Calculations on a 2D sheet of Sb2Te3 with PBE+D4 yield a conduction band minimum below the vacuum level of 4.13 eV. Calculations on cubic Al4As3P (P-43m) with SCAN yield an E_form of -0.63 eV atom⁻¹.